Simulation summary

W4S5Se3 (#6), Pm order with 54% unlike pairs by PBE+D3(BJ) -> energy relative to the Pm order with 25% unlike pairs -1.592 meV/atom